formula & space group & theory & remark & formation energy from the elements [eV atom⁻¹] & measured \\
\hline
BaPbF$_{6}$ & R$\bar{3}$m, no. 166 & PET-MAD-S 1.6 (machine-learned potential) & - & -2.98 & - \\
AuPd$_{4}$In & P3m1, no. 156 & PET-OMAD-S (machine-learned potential) & - & -0.09 & - \\
Sn3S4Se2 & P3m1 & r2SCAN+rVV10 & - & -0.54 & - \\
Ba$_{2}$Sr$_{2}$Mg$_{4}$Si$_{3}$Ge & I4mm, no. 107 & r2SCAN+SOC & - & -0.51 & - \\
La$_{2}$AuAl$_{7}$ & P4mm, no. 99 & vdW-DF-C09 & - & -0.51 & - \\
Sc$_{2}$Ni$_{8}$AlIn & Immm, no. 71 & optB86b-vdW & doubtful: it includes the strain energy of another functional's geometry & -0.38 & - \\
Ag$_{3}$NiAl$_{4}$ & P4/mmm, no. 123 & MACE-MPA-0 (machine-learned potential) & - & -0.18 & - \\
ScPd$_{5}$S & P4/mmm, no. 123 & LDA & - & -0.67 & - \\
SrLaPd$_{2}$P$_{2}$ & P$\bar{3}$m1, no. 164 & PBEsol+SOC & doubtful: it includes the strain energy of another functional's geometry & -1.19 & - \\
CdZnSSe & P$\bar{4}$m2, no. 115 & r²SCAN & - & -0.84 & - \\
Zr$_{3}$Pd$_{2}$PtZn$_{3}$In$_{3}$ & Imm2, no. 44 & GGA-PBEsol & - & -0.52 & - \\
ordered Li$_{3}$As$_{0.5}$Sb$_{0.5}$ & P$\bar{6}$m2, no. 187 & TM & - & -0.66 & - \\
YZn$_{2}$Ga$_{2}$ & I4/mmm, no. 139 & AM05 & - & -0.45 & - \\
Rb3TaTeSePo2 & Cm & r²SCAN & - & -0.95 & - \\
Cs3BO3 & P63/m & LDA & - & -2.06 & - \\
TaSnPtS$_{6}$ & Cm, no. 8 & r2SCAN+rVV10 & - & -0.72 & - \\
CsRbHfCl2I4 & Cm & LDA & doubtful: it includes the strain energy of another functional's geometry & -1.74 & - \\
Sn$_{2}$BiNbO$_{6}$ & R3, no. 146 & rVV10 & - & -1.84 & - \\
SrAu$_{3}$Ga$_{2}$ & P6/mmm, no. 191 & PET-OMAD-S (machine-learned potential) & - & -0.48 & - \\
Cd2Al2S2Se3 & P-3m1 & PBEsol+D3(BJ) & - & -0.73 & - \\
In$_{3}$Ga$_{2}$As$_{2}$P$_{3}$ & R3m, no. 160 & HSE06 & doubtful: it includes the strain energy of another functional's geometry & -0.35 & - \\
K2SeO4 & I4/mmm & HSE06 & - & -0.94 & K2SeO4 (Pnma): formation enthalpy -1121.3 kJ/mol, or -1.6602 eV/atom (298.15 K, reaction calorimetry) \\
Y$_{6}$SbAs$_{3}$Se$_{2}$ & C2, no. 5 & PET-OMAD-S (machine-learned potential) & - & -1.66 & - \\
WAu$_{2}$ & Immm, no. 71 & PET-OMat-S (machine-learned potential) & - & 0.48 & - \\
SrAgLaIn & P4mm, no. 99 & LAK & - & -0.42 & - \\
Ti2W2C3 & I4/mmm & vdW-DF-cx & - & -0.43 & - \\
Sn4AsBr5 & C2/m & HSE06 & - & -0.60 & - \\
Li$_{2}$Al$_{2}$S$_{3}$Se & C2, no. 5 & rVV10 & - & -1.35 & - \\
Tl3NbS4 & I-43m & PET-OMAD-S (machine-learned potential) & - & -0.62 & - \\
CaB$_{2}$ZrO$_{6}$ & R$\bar{3}$c, no. 167 & GGA-PBEsol & - & -2.98 & - \\
Be$_{4}$Mg$_{3}$Se$_{2}$Te$_{5}$ & R3m, no. 160 & PET-MAD-S 1.6+D3(BJ) (machine-learned potential) & - & -0.74 & - \\
TiGeAs & I4mm & optB88-vdW & - & -0.39 & - \\